- regular Ge–Ge bond near the Ge(001)/GeO₂ interface, 1.1 Å into the Ge from interface 1, total charge 0, reaction: Ge-Ge + H2 → Ge-H + H-Ge: DFT-HSE06 (remark: one path at one site in one model; not checked against measurements) reverse reaction barrier 1.63 eV
- a-Si₃N₄ with 4.3 NH₂/nm² and 4.3 NH/nm², etch step (*N)2SiF2 + H2O(g) → (*N)SiF2(OH) + *NH (H2O breaking the Si-N back bond; once the site has reacted with 1 HF; the site also has a dative bond to *NH), at the Si that starts bonded to F at 1.64, F at 1.68, N at 1.86, N at 1.96 and N at 1.97 Å, whose 1.96 Å bond breaks, 1.16 nm² cell: rev-vdW-DF2//r²SCAN+rVV10 (remark: r2SCAN+rVV10 missed its lab check on barriers; a barrierless path may exist; a higher saddle may lie on the way; its edge-sharing tetrahedra may be unusually reactive; one patch of a glass that a learned potential made; one site of one small amorphous model; other bonds change too; the saddle covers only a later part of the step; the saddle covers only part of the step; the surface is metastable, as it has a lower form) reverse barrier height 1.62 eV
- near-interface N dangling bond back-bonded to two Si for Si₃N₄ on Si(001), 1.6 Å into the amorphous Si3N4 from interface 2, total charge 0, reaction: N-H → bare N + H in a nearby bond: HISS (remark: one path at one site in one model; the atom ends bonded to another, not bare; not checked against measurements) reverse reaction barrier 1.24 eV, EFS − EIS 2.27 eV
- Si(100)-(2×1), with one F on each dimer atom, etch step (*Si)SnF3 + HF(g) → *SiH + SnF4(g) (HF breaking the last Sn-Si back bond; once the site has reacted with 2 F2; Sn in place of the reacting Si atom), 1.18 nm² cell: RPBE//r²SCAN+rVV10 (remark: r2SCAN+rVV10 missed its lab check on barriers; may include the relief of strain in an etched pit) E(TS) − E(adsorbed products) 1.04 eV
- Si(001)-(2×1):H surface, apart from the reacting sites, reaction BH3(g) → BH2* + H* (dissociative adsorption; BH2 goes to the Ge atom and H to the Si atom) at the two atoms of one dimer (bare Si and bare Ge), 2.36 nm² cell: HSE06-D3(BJ)//r²SCAN+rVV10 (remark: r2SCAN+rVV10 missed its lab check on barriers; other bonds change too) activation energy of the reverse reaction 0.27 eV
- single oxygen vacancy near the interface between (100)-oriented orthorhombic Hf₀.₅Zr₀.₅O₂ and the amorphous SiO₂ beneath it, 5.0 Å into the amorphous SiO2 from interface 1, total charge +1, reaction: Si-H-Si → Si-Si + H on a nearby anion: HISS (remark: one path at one site in one model; the end differs between HSE06 and r2SCAN; not checked against measurements) reverse reaction barrier 0.62 eV, EFS − EIS 1.07 eV
- near-interface Si dangling bond with three O neighbours in SiO₂ on the polar 4H-SiC surfaces, 4.6 Å into the amorphous SiO2 from interface 1, the Si face, (0001), of 4H-SiC against SiO2, total charge 0, reaction: Si• + HF → Si-F + H: DFT-HSE06 (remark: one path at one site in one model; the released atom ends up bonded, not free; an end point may not be fully relaxed; more than one step, with one saddle converged; not checked against measurements) reverse reaction barrier 4.05 eV
- Ru(0001) with a terrace Cl density of 6.0 per nm², etch step *RuO3 + *Cl → RuO3Cl(g) (the Ru is an adatom, and takes Cl from the terrace), 1.01 nm² cell: rev-vdW-DF2//r²SCAN+rVV10 (remark: not checked against measurements; a higher saddle may lie on the way; the product is barely a minimum; the saddle may be that of another motion) reverse reaction barrier with the products still adsorbed 0.01 eV
- clean GaAs(001) with the β2(2×4) reconstruction, reaction GaCl3(g) → GaCl2* + Cl* (dissociative adsorption; GaCl2 goes to the Ga atom and Cl to the As atom) at a threefold atom at the trench's edge and the dimer atom that it bears (bare Ga and bare As), 2.55 nm² cell: rev-vdW-DF2//r²SCAN+rVV10 (remark: r2SCAN+rVV10 missed its lab check on barriers; one fragment hasn't reached its own site; other bonds change too) activation energy of the reverse reaction 0.06 eV
- GaN(0001) with adsorbed H, reaction In(CH3)3(g) + H* → In(CH3)2* + CH4(g) (exchange with a surface group; the molecule's C atom bonds to the surface group's H atom, and the rest of the molecule stays on the surface) at a surface Ga atom, H on three top atoms in four, 1.05 nm² cell: rev-vdW-DF2//r²SCAN+rVV10 (remark: not checked against measurements; other bonds change too; the product isn't quite the equation's) reverse activation barrier measured from the adsorbed final state 1.02 eV
- •Si≡(Ge,O,Si) dangling bond near the interface of the HfO₂/SiO₂/Si₀.₇₅Ge₀.₂₅(001) stack with the Si₀.₇₅Ge₀.₂₅ strained to Si, 0.6 Å into the Si0.75Ge0.25 from interface 1, the upper (001) face of Si0.75Ge0.25 against SiO2, total charge 0, reaction: Si-H + NH3 → Si-NH2 + H2: HISS (remark: one path at one site in one model; an end point may not be fully relaxed; more than one step, with one saddle converged; the path dips below its end; the products have a lower arrangement; not checked against measurements) reverse reaction barrier 1.17 eV
- Ge dangling bond back-bonded to three Ge atoms near the HfO₂/Ge(001) interface, 0.7 Å into the Ge from interface 2, the lower (001) face of Ge against HfO2, total charge 0, reaction: Ge• + H2 → Ge-H + H: DFT-r2SCAN (remark: one path at one site in one model; the released atom ends up bonded, not free; an end point may not be fully relaxed; more than one step, with one saddle converged; the path dips below its end; not checked against measurements) reverse reaction barrier 0.57 eV